First-principles data

Q: What does ωB97M-V//r2SCAN+rVV10 give for the reaction Mo(CO)6 → MoC6O6(CH3)* (in which the surface's Si-C bond parts, with what it took from the surface in brackets) on Si-CH3-terminated amorphous SiO2 (4.1 groups per nm²) (in-plane cell area 1.45 nm²) (remark: not checked against measurements; may include the release of crowding strain; one patch of a glass that a learned potential made; the slab may have a lower form)?
A: The reaction energy before product desorption, relative to the separated reactants is 0.23 eV.

Task: estimate the binary-encounter-Bethe (BEB) theory on Hartree-Fock orbitals with an ωB97M-V threshold result for gaseous IrCl3(NH2) (name: amidotrichloroiridium) (remark: not checked against measurements; Hartree-Fock's electronic state may differ from DFT's).
Answer: total electron-impact ionization cross section at 10 eV 0.00809 Å², total electron-impact ionization cross section at 12 eV 0.271 Å², total electron-impact ionization cross section at 15 eV 2.10 Å², total electron-impact ionization cross section at 20 eV 5.78 Å², total electron-impact ionization cross section at 30 eV 10.9 Å² and total electron-impact ionization cross section at 50 eV 15.3 Å²

Q: What does RPBE//rev-vdW-DF2 give for CH2OH* → CHOH* + H* on the Si-terminated CoSi2(111) surface?
A: The forward activation barrier from the adsorbed reactant is 0.55 eV.

Q: What does RPBE//rev-vdW-DF2 give for the reaction Ir(acac)2* → Ir(acac)* + acac* on Al/Ir-terminated IrAl(110) (acac: acetylacetonate) (remark: this method puts whole depositions too far uphill)?
A: The ΔE_r (each adsorbed species calculated separately) is -0.35 eV.

Task: estimate the r2SCAN+rVV10 result for Ru_W–V_S complex in free-standing monolayer 2H-WS2.
Answer: q at E_F = E_VBM + E_g/2 0.00 e

Task: estimate the rev-vdW-DF2 result for the surface reaction AlI2* + CuI* ⟶ AlI3* + Cu* on the Al-terminated (001) slab of θ-phase CuAl2 (remark: this method missed its lab check; the saddle is only one stage's, and another may be higher; DFT didn't follow the whole path).
Answer: ΔE‡ from the separately adsorbed reactants 0.52 eV

Task: estimate the r²SCAN result for Ta on Ru's site at the I1 stacking fault on (0001) in Ru in P63/mmc.
Answer: QTAIM charge of Ta in the site adjacent to the fault plane 1.38 e, shortest interatomic distance from Ta at the site adjacent to the fault plane (closest site) 2.697 Å, Bader charge of Ta far from the fault 1.40 e, shortest interatomic distance to Ta at a site far from the fault 2.669 Å and defect relaxation volume away from the fault, in the bulk-like region 4.1 Å^3

Task: estimate the detailed balance with unit sticking on RPBE//rev-vdW-DF2 result for adsorbed MoOF on Mo(110) (remark: the same calculation in rev-vdW-DF2 missed its lab check on binding energies).
Answer: base-10 logarithm of the desorption rate constant in s⁻¹ at 200 °C -27.6, base-10 logarithm of the desorption rate constant in s⁻¹ at 300 °C -19.7 and base-10 logarithm of the desorption rate constant in s⁻¹ at 400 °C -14.1

Task: estimate the DD-PBE0 on HSE06 geometries result for an Au–C defect pair (Au_Si–C_i) in Si (elemental silicon) (charge -2, spin 1/2, about Cs symmetry, nucleus: Si with 1 C at 1.81 Å and 3 Si at 2.34 to 2.42 Å, 1.81 Å from the atom with the most spin) (remark: another electronic state than HSE06's; the isotropic part lacks core polarization).
Answer: ²⁹Si isotropic hyperfine coupling constant 7.64 MHz and anisotropic ²⁹Si hyperfine constant b (A∥ = a + 2b) -0.08 MHz

Task: estimate the DLPNO-CCSD(T)/CBS//B3LYP-D4 plus ωB97M-V/SMD solvation result for the oxidation of the Si–H bond in the silicon cluster model Si(SiH3)3–H by aqueous H2O2 (etchant conc. 1 M, 3 added explicit waters, alternate to the lowest path located, single-step oxidation mechanism) (remark: this method missed its lab check; a closed shell was kept, though an open one is lower).
Answer: largest free energy barrier at 25 °C measured from the reactants or any preceding minimum 149.5 kJ mol⁻¹

Task: estimate the PBE0-D3(BJ)/SMD//B3LYP-D4 result for the rupture of the Si–N linkage of Si(NH2)(OH)2–NH2 (a molecular model of silicon nitride) by HF and H3O⁺ acting together in water (3 additional explicit water molecules, 1 M preassociated etchant, associative pathway) (remark: this method missed its lab check; ωB97M-V's Si-N barriers are far below those from measured etch rates).
Answer: largest free energy barrier at 25 °C measured from the reactants or any preceding minimum 48.4 kJ mol⁻¹ and log₁₀(k_TST/s⁻¹) per bond (25 °C, [preassociated etchant] = 1 M) 4.3

Task: estimate the HSE06 ΔSCF on r2SCAN+rVV10 geometries result for an N atom (bonded to 2 C and W, and to Al of the surface; one of 2 alike) of intact adsorbed W(NtBu)2(NMe2)2 on bare alpha-Al2O3 (0001) (coverage 0.73 × 10¹⁴ cm⁻²) (remark: not checked against measurements).
Answer: core-level N 1s binding-energy shift (relative to N bonded to 2 C and W in gaseous W(NtBu)2(NMe2)2) 0.78 eV

Task: estimate the r²SCAN result for the vacancy-type Frank partial dislocation in BP (boron monophosphide) in F-43m, no. 216 (Burgers vector 1/3⟨111⟩, line along ⟨110⟩, fault plane (111), core structure: 5/7 ring, with every atom fourfold, dipole array with cores 13 Å apart) (remark: not checked against measurements).
Answer: prelogarithmic factor Kb²/4π 0.687 eV/Å and excess volume per unit length, mean of the B and P cores 1.9 Å³/Å

Task: estimate the ωB97M-V//PBE0-D3(BJ) result for the gas-phase reaction SnH3F → SnH2 + HF (remark: not checked against measurements).
Answer: one-step enthalpic barrier at 298 K 214.0 kJ mol⁻¹, Gibbs free energy of activation at 298 K and 1 bar (one step) 210 kJ mol⁻¹, Gibbs free energy of activation at 500 K and 1 bar (one step) 208 kJ mol⁻¹ and Gibbs free energy of activation at 700 K and 1 bar (one step) 206 kJ mol⁻¹

Task: estimate the LC-ωPBE-D3(BJ)/SMD//B3LYP-D4 with no outer waters result for the aqueous conversion of [Ru(C2H7O7P2)(H2O)5]²⁺ (octahedral, doublet, ligand bound by 1 phosphoryl O, protonated at alcohol O and phosphoryl O ×3) to [Ru(C2H7O7P2)(H2O)4]²⁺ (octahedral, doublet, ligand bound by 2 phosphoryl O, protonated at alcohol O and phosphoryl O ×3) (balanced by liquid water; ligand, in any protonation state: 1-hydroxyethane-1,1-diphosphonate) (remark: not checked against measurements).
Answer: standard Gibbs free energy change at 25 °C -8.2 kJ mol⁻¹

Task: estimate the r2SCAN with HSE06 band edges + a polaron self-interaction correction result for interstitial Si in rutile TiO2 in P42/mnm (remark: a lower state may be missing; the host's gap is unsure).
Answer: (+3/+4) defect level above the top of the valence band 3.19 eV and (+3/+4) defect level below the bottom of the conduction band 0.19 eV

Q: What does r²SCAN give for an O atom (bonded to 3 In and 1 Zn; 3.34 Å from the defect) at an O vacancy (charge +2; the missing O was bonded to 3 In and 1 Zn; nearest metals In at 2.3 Å, In at 2.7 Å, Zn at 2.7 Å, In at 2.8 Å and In at 3.4 Å) in a-InGaZnO (In:Ga:Zn = 5:1:3) (remark: such values missed their lab check; a learned potential made the glass; includes a lasting rearrangement of the glass)?
A: The C_Q(¹⁷O) is -2.84 MHz and the quadrupolar asymmetry is 0.54.

Task: estimate the r2SCAN molecular dynamics result for one impact of a neutral 4 eV Xe atom on bare Pt(111) surface (incident angle 45° (0° = normal), undeflected path 1.84 Å from one Pt and 1.91 Å from a second, both in the top layer, sample at 0 K, depths referenced to the topmost host atom, negative outward) (remark: one trajectory, not a mean).
Answer: depth coordinate of the projectile at time 1.3 fs -4.32 Å, depth coordinate of the projectile at time 27.2 fs -3.86 Å, depth coordinate of the projectile at time 53.7 fs -3.40 Å, depth coordinate of the projectile at time 80.2 fs -2.93 Å, depth coordinate of the projectile at time 107.4 fs -2.49 Å and depth coordinate of the projectile at time 136.7 fs -2.12 Å

Q: What does B2GP-PLYP-D3(BJ)//ωB97X-D3(BJ) give for the gas-phase dissociative ionization e⁻ + tBuCl → CH3CCl(CH2)CH3⁺ (rearranged) + H + 2 e⁻ (parent molecule: tert-butyl chloride) (remark: this method's mean absolute error is over its lab check's limit)?
A: The reaction threshold energy from thermochemistry at 0 K is 11.20 eV.

Q: What does HSE06 on r2SCAN geometries give for a Zn atom (neighbours O at 1.91, 1.96, 2.00 and 2.08 Å; nearest metal Zn at 2.89 Å; 2.42 Å from the defect) at an O vacancy (charge +2; the missing O was bonded to 1 In, 1 Ga and 2 Zn; nearest metals In at 2.4 Å, Zn at 2.4 Å, Ga at 2.6 Å, Zn at 3.0 Å and Zn at 3.2 Å) in InGaZnO4 quenched into the amorphous state at 270 K ps⁻¹ (remark: such values missed their lab check; a learned potential made the glass)?
A: The electric quadrupole interaction constant C_Q(⁶⁷Zn) is 29.5 MHz and the quadrupolar asymmetry is 0.85.

Task: estimate the r²SCAN result for an O atom (bonded to 3 Ga; 3.56 Å from the defect) at an O vacancy (charge 0; the missing O was bonded to 3 Ga; nearest metals Ga at 1.4 Å, Ga at 1.6 Å, Ga at 2.1 Å, Ga at 2.8 Å and Ga at 3.4 Å) in a-InGaZnO (In:Ga:Zn = 1:4:1) (remark: not checked against measurements; a learned potential made the glass; with the core hole its sign may differ).
Answer: initial-state O 1s core-level binding energy shift relative to the O average in the defect-free film 0.34 eV and initial-state O 1s core-level shift (CLS) from the same atom's binding energy in the pristine structure 0.14 eV

Q: What does r2SCAN-D4/SMD//B3LYP-D4 give for the aqueous cleavage of the Si-O bond of Si(OSiH3)(OH)2-OSiH3 (a cluster model of SiO2) by HF with H3O⁺ (3 further explicit waters, etchant at 1 mol/L, its parts already together, associative path) (remark: this method missed its lab check)?
A: The largest free energy barrier at 25 °C measured from the reactants or any preceding minimum is 63.9 kJ mol⁻¹ and the log₁₀(k_TST/s⁻¹) per bond (25 °C, [preassociated etchant] = 1 M) is 1.6.

Q: What does rev-vdW-DF2 give for the formation of Al(CH3CH(CH2)CH3)3Cl* and Rh(CO)2* from Al(CH3CH(CH2)CH3)3* and RhCl(CO)2* on the Al/Rh termination of RhAl(110) (remark: this method missed its lab check; only an estimate, as no saddle converged)?
A: The ΔE‡ from the separately adsorbed reactants is 1.30 eV.

Q: What does transition-state theory on ωB97M-V//r2SCAN+rVV10 (no better than guessing on published processes) give for the initial uptake of methoxo(methyl)bis(methylcyclopentadienyl)hafnium with no inhibitor on amorphous Si3N4 with 4.3 NH2 and 4.3 NH per nm² versus amorphous SiO2 with 4.1 OH per nm² (precursor at 10 Pa) (remark: r2SCAN+rVV10 missed its lab check on sticking probabilities; first steps on ideal surfaces, not a film's selectivity; one patch of a glass that a learned potential made; the reference surface relaxed to a lower form; the slab has a lower form; this approach missed its lab check on selectivity)?
A: The decadic logarithm of the uptake rate ratio r(Si3N4)/r(SiO2) at 150 °C is -7.2, the decadic logarithm of the uptake rate ratio r(Si3N4)/r(SiO2) at 250 °C is -6.5 and the decadic logarithm of the uptake rate ratio r(Si3N4)/r(SiO2) at 350 °C is -5.5.

Q: What does r2SCAN+rVV10//rev-vdW-DF2 give for the Mo(NH2)I3 adsorbate on the mixed molybdenum/nitrogen termination of beta-Mo2N(001) (remark: the same calculation in rev-vdW-DF2 missed its lab check; the program warned about an electronic state; close to its periodic image, so may depend on the cell's size; some starts fell apart, so it may be short-lived)?
A: The formation energy relative to Mo(s), HI(g), NH3(g) and H2(g) is -7.39 eV.

Q: What does ωB97X-D3(BJ) give for gaseous CrS3 (name: chromium trisulfide)?
A: The Cr partial atomic charge (Hirshfeld) is 0.38 e and the q_Hirshfeld per S atom is -0.13 e.

Task: estimate the PBE0-D3(BJ) result for the gas-phase reaction [Bi(OtBu)3]2 → 2 Bi(OtBu)3 (remark: not checked against measurements).
Answer: dissociation enthalpy ΔH at 298 K 67.3 kJ mol⁻¹ and ΔS_rxn at 298 K and 1 bar 231 J/(mol K)

Q: What does RPBE//rev-vdW-DF2 give for the elementary step CH3CH* → CH2CH* + H* at the Co/Si-terminated (100) surface of CoSi?
A: The forward activation barrier from the adsorbed reactant is 0.30 eV.

Q: What does optB88-vdW//rev-vdW-DF2 give for CH3N/PtSi(011), Si-terminated, axes b < a < c (remark: the same calculation in rev-vdW-DF2 missed its lab check; the surface itself rearranges)?
A: The formation energy relative to CH4(g), NH3(g) and H2(g) is 0.87 eV.

Q: What does r2SCAN-D4//ωB97X-D3(BJ) give for the gas-phase ion-pair formation e⁻ + HfF4(OH2) → HfF4⁻ + H2O⁺ + e⁻ (remark: not checked against measurements)?
A: The reaction threshold energy from thermochemistry at 0 K is 12.67 eV.

Task: estimate the a mean-field microkinetic model on optB88-vdW//rev-vdW-DF2 (worse than guessing on published processes) result for AB-type thermal ALD of Cu on Cu(111) (A = [CuCl]3, B = H2) (doses: 10 Pa for 2 s then 100 Pa for 10 s, with 5 s purges) (remark: this model missed its lab check; growth may be false or begin too cold, as the functionals may put it too far downhill; self-limited growth).
Answer: net GPC (Cu, 200 °C) 0.94 atoms/nm², net GPC (Cu, 300 °C) 7.1 atoms/nm² and net GPC (Cu, 400 °C) 7.6 atoms/nm²

Task: estimate the harmonic transition-state theory on r2SCAN+rVV10//rev-vdW-DF2 result for the reaction Rh(acac)(CO)2* → Rh(acac)(CO)* + CO* on Rh(111) precovered with 10.2 O per nm² (1.57 nm² cell, acac: acetylacetonate) (remark: the same calculation in rev-vdW-DF2 missed its lab check on clean surfaces' barriers; DFT didn't follow the whole path; the slab's lower magnetic state isn't used; may be too fast, as any rise to the separated fragments isn't counted).
Answer: log10 of the rate constant of the forward reaction in s⁻¹ at 200 °C 10.7, log10 of the rate constant of the forward reaction in s⁻¹ at 300 °C 11.0 and log10 of the rate constant of the forward reaction in s⁻¹ at 400 °C 11.3